Calculated properties

Within MEAM (force field), Pd (space group Fm-3m) is found to have a bulk modulus of 196 GPa. Experimentally, Pd (Fm-3m) has a bulk modulus of 190 GPa (298 K).
Al$_{2}$ScYO$_{6}$ (space group I$\bar{4}$2m, tetragonal) was studied in MACE-MPA-0 (machine-learned potential), where its volume equals 9.9 Å³ per atom.
Within DFT-r2SCAN, SrCaTi2O6 (space group I-42m) is found to have a lattice constant a of 5.442 Å, a lattice constant c of 7.842 Å, a density of 4.567 g/cm³, a mean distance to the nearest neighbour of 2.069 Å, a shortest distance from Ca to its first shell of neighbours of 2.462 Å and a longest distance from Ca to its first shell of neighbours of 2.721 Å.
wurtzite AlAs (space group P63mc) was studied in DFT-PBE, where its elastic Debye temperature equals 378.3 K. When AlAs (sphalerite, F-43m) is measured, the Debye temperature is 417 K.
Within PET-OMat-S (machine-learned potential), Rb$_{2}$KCs$_{3}$Cl$_{3}$Br$_{3}$ (space group Cmm2, orthorhombic) (+3.6% biaxial strain in the (010) plane) is found to have an energy relative to the unstrained cell of 6.163 meV/atom and a mean in-plane stress, positive in tension of 0.692 GPa.
Within DFT-PBE, rutile TiO$_{2}$ is found to have an energy of formation of -3.00 eV per atom. In experiments on it, the formation enthalpy is -944 kJ/mol, or -3.261 eV/atom (rutile, 298 K).
Within DFT (LDA), Au$_{3}$Ge (space group Fm$\bar{3}$m, cubic) (at 15 GPa) (remark: doubtful: the result may owe much to the strain of another method's geometry) is found to have a density of states within about 0.2 eV of the Fermi level of 0.171 states/eV per atom and a mean Fermi velocity of 12.29 10⁵ m/s.
Within DFT-PBEsol, Al$_{6}$NbTi (space group Cmmm, orthorhombic) (-0.5% uniaxial strain along [100]) is found to have a density of states within about 0.2 eV of the Fermi level of 0.312 states/eV per atom, an energy relative to the unstrained cell of 0.381 meV/atom and a uniaxial stress, positive in tension of -1.510 GPa.